When a substitutional La impurity at the Zr site complexed with a substitutional W impurity at the Hf site (LaZr–WHf) in HZO (Pc) (polar orthorhombic phase, Hf and Zr in alternate (001) planes, charge -1, spin 1, about C1 symmetry, nucleus: W with 7 O at 1.93 to 2.26 Å, part of the defect and with the most spin) is calculated with HSE (remark: transition-metal guests' couplings missed their lab check; the orbital term is left out, and may be large; the isotropic part lacks core polarization; in a test radical the isotropic part was over 25% off the all-electron value), the anisotropic ¹⁸³W hyperfine coupling constant b (A∥ = a + 2b) is 9.46 MHz.